{"compound": "orthorhombic MgCdZn4O6", "space_group": "No. 65", "method": "DFT-r2SCAN", "mean nearest-neighbour (NN) distance of cadmium for a coordination number of 6 [Å]": 2.228}